Calculated properties

Task: estimate the transition-state theory on optB88-vdW//r2SCAN+rVV10 (no better than guessing on published processes) result for the initial uptake of MoO2Cl2 after the inhibitor pyridine (100 Pa; a layer with a one-molecule gap in each cell wherever it stays) on adsorbate-free C54-TiSi2(001) with respect to amorphous HfO2 with 6.7 surface OH groups/nm² (precursor at 10 Pa) (remark: r2SCAN+rVV10 missed its lab check on sticking probabilities; first steps on ideal surfaces, not a film's selectivity; one patch of a glass that a learned potential made; the slab has a lower form; this approach missed its lab check on selectivity; uptake on TiSi2(001) is rough).
Answer: log10 of the uptake rate on TiSi2(001) over that on HfO2 (250 °C) 0.0, log10 of the uptake rate on TiSi2(001) over that on HfO2 (400 °C) 0.0 and log10 of the uptake rate on TiSi2(001) over that on HfO2 (550 °C) 0.1